First-principles data

| Crystal | Symmetry | Case | Functional | Remark | Result |
|---|---|---|---|---|---|
| anatase TiO2 | I41/amd | Co on Ti's site, charge +2, spin 3/2, about C1 symmetry, nucleus: Co with 6 O at 1.76 to 1.93 Å, part of the defect and with the most spin | HSE06 hybrid DFT | not checked against measurements; a lower, rearranged state exists | quadrupolar coupling constant C$_{Q}$ of ⁵⁹Co -117 MHz; η$_{Q}$ 0.74 |
| conversion of adsorbed Ir(CH$_{2}$CHCH$_{2}$)(CO)$_{3}$ and adsorbed oxygen into adsorbed Ir(CH$_{2}$CHCH$_{2}$)(CO)$_{2}$ and adsorbed CO$_{2}$ on Ir(211) | - | - | rev-vdW-DF2 | - | Ir-C bond length in the transition state (breaking bond) 2.17 angstrom; C–O distance in the transition state, forming bond 1.87 angstrom; ν‡ (magnitude of the imaginary frequency, fixed slab) 372 cm^-1; transition-state net Bader charge of the adsorbate -1.09 e; zero-point vibrational energy correction to the forward reaction barrier -0.02 eV |
| silicon (Si) | Fd$\bar{3}$m | W on Si's site at the perfect screw dislocation, Burgers vector 1/2⟨110⟩, line along ⟨110⟩, core structure: glide set, reconstructed with a double period, one defect per 15.4 Å of line | r2SCAN meta-GGA | - | shortest bond length of W at the dislocation core in the 0 charge state 2.38 angstrom; Löwdin charge on W at the dislocation core in charge state 0 0.24 e; distance of the lowest-energy site from the dislocation core centre, charge state 0 2.1 angstrom; excess Voronoi cell volume in the defect-free core at its preferred segregation site (charge state 0) 1.9 % |
| Ru$_{2}$Al$_{3}$ | I4/mmm | Mn diffusing by the vacancy mechanism, on Ru's site, paired with a vacancy of Ru | optB86b-vdW on r²SCAN geometries | the same calculation in r2SCAN missed its lab check; an upper bound | diffusion activation energy at constant vacancy concentration 3.06 eV |
| amorphous ternary oxide containing indium and zinc in a mole ratio of 1 to 2 | - | Zn atom (bonded to 4 O; 3.79 Å from the defect) at an O vacancy (charge +2; the missing O was bonded to 1 In and 3 Zn; nearest metals Zn at 2.0 Å, Zn at 2.1 Å, Zn at 2.5 Å, In at 2.8 Å and In at 2.9 Å) | LAK on r²SCAN geometries | such values missed their lab check; a learned potential made the glass; includes a lasting rearrangement of the glass | ⁶⁷Zn quadrupolar coupling constant C_Q -18.4 MHz |
| H$_{2}$O$_{2}$(ad) → OOH(ad) + H(ad) on Cp/Rh(111) (Cp precoverage 1.9 × 10¹⁴ cm⁻²) | - | 1.57 nm² cell | harmonic transition-state theory on RPBE//rev-vdW-DF2 | any barrier to entering the layer is left out; may be too fast, as any rise to the separated fragments isn't counted; a reactant or product has no intact minimum; further bonds break past the saddle | log10 γ (reaction probability per gas-phase collision with the surface, no blocking by the layer, 300 °C) -6.6 |
| amorphous ternary oxide containing indium and zinc in a mole ratio of 1 to 1 | - | O atom (bonded to 2 In and 2 Zn; 3.03 Å from the defect) at interstitial H (charge +1; as a hydroxyl; nearest metals Zn at 2.3 Å, Zn at 2.3 Å, Zn at 2.6 Å, In at 2.6 Å and In at 2.8 Å) | LAK on r²SCAN geometries | such values missed their lab check; a learned potential made the glass | ¹⁷O quadrupole coupling C_Q (eQV_zz/h) -1.93 MHz |
| unmodified copper (110) | - | ordered monolayer of the thiol C12H26S (R-SH → RS* + ½ H2, R = dodecyl), 5.58 molecules per nm², 1 per cell | rev-vdW-DF2 | this kind of calculation missed its lab check; without the metal adatoms that real thiolates bind; such tilts were far too large | off-normal tilt of the molecular chains 17 deg |
| isolated Pd adatom on fully H-terminated diamond(111), one H per top C atom | - | - | transition-state theory on HSE06//r²SCAN+rVV10 with r²SCAN+rVV10's prefactor | the same calculation in r2SCAN+rVV10 missed its lab check on barriers; only a scale, as the barrier is under 3 kT | per-path rate constant for hopping in the lowest-barrier direction at 25 °C 2.7e+11 s⁻¹; per-path rate constant for hopping in the lowest-barrier direction at 100 °C 3.5e+11 s⁻¹; per-path rate constant for hopping in the lowest-barrier direction at 250 °C 4.7e+11 s⁻¹; per-path rate constant for hopping in the lowest-barrier direction at 400 °C 5.6e+11 s⁻¹ |
| β-silicon nitride | - | Hf$_{Si}$ defect, charge -2, no free-carrier scattering, averaged over directions | HSE06 (partly with r²SCAN force constants) + T-matrix and Boltzmann transport | the same calculation in r2SCAN missed its lab check on dopants that give free carriers; the defect's scattering is probably a little low; this method makes the pure crystal's conductivity far too high | lattice heat conductivity for 1 × 10¹⁷ defects per cubic centimetre at room temperature 202 W/m-K; κ$_{lat}$(300 K) at a defect concentration of 1×10¹⁸ cm⁻³ 187 W/m-K; phonon contribution to the thermal conductivity at room temperature with 1 × 10¹⁹ defects per cm³ 126 W/m-K; lattice thermal conductivity at room temperature for a defect concentration of 1 × 10²⁰ cm⁻³ 47.9 W/m-K |
| YAG (Y3Al5O12) | Ia-3d | Cu on Al's site, on the 16a site with 6 O neighbours at a mean 1.92 Å | DD-RSH-CAM | less sure for a partly filled d or f shell; the host's gap may be too wide; this method missed its lab check | (1+/0) CTL above the VBM 1.37 eV; (1+/0) CTL below the CBM 6.71 eV; (0/1−) CTL above the VBM 3.22 eV; (0/1−) CTL below the CBM 4.86 eV; (1−/2−) CTL above the VBM 7.26 eV; (1−/2−) CTL below the CBM 0.82 eV |
| amorphous ternary oxide containing indium and zinc in a mole ratio of 1 to 3 | - | O atom (bonded to 2 In and 2 Zn; 2.10 Å from the defect) at an O vacancy holding two H (charge 0; as two H on metals; the missing O was bonded to 3 In and 1 Zn; nearest metals In at 1.7 Å, Zn at 2.3 Å, In at 2.4 Å, In at 2.7 Å and In at 3.6 Å) | LAK on r²SCAN geometries | such values missed their lab check; a learned potential made the glass; the sign means little, as η is near 1 | ¹⁷O quadrupole coupling C_Q (eQV_zz/h) -2.35 MHz |
| the reaction SiHCl3* → SiHCl2* + Cl* on Si-terminated NbSi2(10-12) precovered with 6.5 Br per nm² | - | 1.53 nm² cell | harmonic transition-state theory on r²SCAN+rVV10//rev-vdW-DF2 | the same calculation in rev-vdW-DF2 missed its lab check on clean surfaces' barriers; the surface itself rearranges; the layer rearranges into a higher form than its reference, and a lower one may exist | log10(k$_{1}$/s⁻¹), forward step, T = 200 °C -20.3; log10(k$_{1}$/s⁻¹), forward step, T = 300 °C -14.7; log10(k$_{1}$/s⁻¹), forward step, T = 400 °C -10.8; log10 of the backward rate constant in site⁻¹ s⁻¹ at 300 °C and unit coverages -5.9; log10 γ (reaction probability per gas-phase collision with the surface, no blocking by the layer, 300 °C) -27.8 |
| gallium dangling bond back-bonded to three N atoms with an H atom added, near the interface of Al$_{2}$O$_{3}$ on Al$_{0.25}$Ga$_{0.75}$N(0001) | - | 0.8 Å into the Al0.25Ga0.75N from interface 1, the Ga face, (0001), of Al0.25Ga0.75N against Al2O3 | HSE06 hybrid DFT | one site in one model; a lower structure may be missing; the passivant doesn't stay bonded at the defect; the defect moves or rebonds away from this site; its depth differs with its charge; not checked against measurements | E$_{b}$(H) at constant q = +1 (vs. free H atom, E$_{b}$ > 0 means bound) 0.98 eV |
| Mg$_{3}$CdTe$_{4}$ | P$\bar{4}$3m | Ta$_{Cd}$ defect, an ordered alloy | r²SCAN+rVV10 with HSE06 band edges | - | no-phonon line energy for electron trapping by the defect in charge state +2 2.07 eV; reorganization energy for electron capture by the q = +2 defect 0.27 eV; average phonon energy for electron capture in charge state +2 26 meV; lower-bound Huang-Rhys factor for capture of an electron by the defect with charge +2 10.6; classical barrier for nonradiative electron capture in the +2 charge state 2.93 eV; spectral width of the emission at room temperature (e⁻ capture, initial q = +2) 0.29 eV |
| N at the Σ13 (510)[001] symmetric tilt grain boundary in bcc W | - | 1.3 solute atoms per nm² | r2SCAN meta-GGA | this method missed its lab check | segregation energy at the most stable site, relative to the most stable site in bulk W (negative = bound) -2.71 eV |
| bare AlN(10-10) | - | ordered monolayer of the phosphonic acid C4H11O3P (R-PO(OH)2 → RPO3H* + H*, R = butyl, H* on a surface anion), 4.32 molecules per nm², 2 per cell | rev-vdW-DF2 | this kind of calculation missed its lab check; protons moved, so the layer isn't quite the equation's product; the molecules pull a cation off the surface, and may etch it | coating thickness t (highest atom of the surface before coating to highest atom of the monolayer, H ignored) 7.1 angstrom |
| normal-density SiO$_{2}$ continuous random network generated by bond switching | - | reaction Si-O + H2 → Si-H + H-O of one molecule with one Si-O bond, at one 1.64 Å bond picked for a low transition state, with the attacked Si bonded to 4 O, and the leaving O to 2 Si at an angle of 129° to the bond, with the molecule beside it, before it reacts | r²SCAN+rVV10 | the glass is a bond-switching model | d(Si–O) between the attacked and leaving atoms 1.64 angstrom; r(Si_attacked–H_mol) for the molecule's attacking atom 3.64 angstrom; attacking hydrogen–transferred hydrogen separation 0.75 angstrom; distance between the leaving O and the transferred H 3.97 angstrom |
| ditungsten nitride (W$_{2}$N) | I4$_{1}$/amd | Sc$_{W}$ defect | r2SCAN meta-GGA | not checked against measurements; the host's order may not be its lowest; the ideal crystal is unstable in this method | defect formation energy of dissolved Sc, chemical potentials fixed by bulk Sc and bulk W -2.74 eV |
| the reaction Ru(Me-amd)2(CO)2* → Ru(Me-amd)(CO)2* + Me-amd* on Ru(0001) precovered with 5.0 O per nm² | - | 1.59 nm² cell, Me-amd: N,N'-dimethylacetamidinate | r²SCAN+rVV10//rev-vdW-DF2 | the same calculation in rev-vdW-DF2 missed its lab check on clean surfaces' barriers; the clean surface was searched harder than the layer | transition-state energy relative to that on the clean surface, both referenced to the gas phase 1.10 eV |
| combined attack by H$_{3}$PO$_{4}$(aq) and H$_{3}$O⁺(aq) on the SiON model cluster Si(OSiH$_{3}$)(NH$_{2}$)$_{2}$-NHSiH$_{3}$ with rupture of the Si–N bond | - | 3 further explicit waters, etchant at 1 mol/L, its parts already together, an alternative to the lowest path found, associative path | LC-ωPBE-D3(BJ)/SMD//B3LYP-D4 | this method missed its lab check; ωB97M-V's Si-N barriers are far below those from measured etch rates | Gibbs energy of activation at 25 °C taken as the largest increase from the reactants or any preceding minimum 42.3 kJ mol⁻¹ |
| molybdenum phosphide (MoP) | P$\bar{6}$m2 | F$_{i}$ defect, most stable site, F next to 3 Mo and 6 P, F taken from F2 gas | RPBE on rescaled r²SCAN geometries | not checked against measurements | E$_{sol}$ (no ZPE) 1.37 eV; ZPE-corrected solution energy (ZPE from r2SCAN) 1.42 eV |
| HZO (HfZrO$_{4}$) | Pc | Ta$_{Hf}$-V$_{O}$ complex, polar orthorhombic phase, Hf and Zr in alternate (001) planes, charge +3, on the O site with 2 Hf at 2.13 to 2.25 Å and 2 Zr at 2.13 to 2.26 Å, atom: Ta with 6 O at 1.90 to 2.18 Å, part of the defect | r²SCAN ΔSCF | such values missed their lab check, which had only other elements; the frozen core may make Ta's shifts 10 to 20% too large | Ta 4f XPS chemical shift vs. Ta on the Hf site (q = +1) -0.03 eV; initial-state contribution to the Ta 4f core-level shift relative to substitutional Ta on the Hf site in charge state +1 -0.14 eV; final-state contribution to the Ta 4f core-level shift relative to Ta on the Hf site in charge state +1 0.11 eV |
| reaction Mo(C6H6)* → Mo(cyclo[CCHCHCHCHCH])* + H* on Mo/Si-terminated tetragonal MoSi2(110) | - | - | r²SCAN+rVV10//rev-vdW-DF2 | the same calculation in rev-vdW-DF2 missed its lab check | barrier height from the adsorbed reactant to the transition state 1.11 eV |